{"formula": "SnSSe", "sg": "Ima2", "case": "Ima2 order with 57% unlike pairs", "xc": "PBEsol+D3(BJ)", "total energy with respect to the Ima2 configuration with 71% unlike-atom pairs [meV atom⁻¹]": -1.606}